compound, space group, system, theory, result
Rh3Mo2Mg, "P4/mmm, tetragonal", -, r2SCAN+SOC, density of states within about 0.2 eV of the Fermi level 0.628 states/eV per atom
kotulskite (PdTe), P63/mmc, -0.5% biaxial strain in the (0001) plane, WC, density of states within about 0.2 eV of the Fermi level 0.524 states/eV per atom; mean Fermi velocity 5.730 10⁵ m/s